At the r2SCAN+rVV10 on rev-vdW-DF2 geometries level, an ordered monolayer of C6H6O (R-OH → RO* + ½ H2, R = phenyl) on bare Pt(111) (5 molecules per nm², 2 per cell) (remark: this kind of calculation missed its lab check; such changes were mostly too negative) shows a work function change upon coating of -1.64 eV.

At the optB88-vdW on rev-vdW-DF2 geometries level, an ordered monolayer of C6H6O (R-OH → RO* + H*, R = phenyl, H* on a surface anion) on bare AlN(101̄0) surface (2.59 molecules per nm², 2 per cell) (remark: this kind of calculation missed its lab check; such changes were mostly too negative) shows a Φ_coated − Φ_uncoated (step in E_vac at zero band bending) of -0.83 eV.

According to r2SCAN+rVV10 on rev-vdW-DF2 geometries, an ordered monolayer of the phosphonic acid C6H7O3P (R-PO(OH)2 → RPO3* + H2, R = phenyl) on clean Al(111) (3.63 molecules per nm², 1 per cell) (remark: this kind of calculation missed its lab check; such changes were mostly too negative; a thicker slab binds a little more weakly) has a work function change upon coating of -1.32 eV.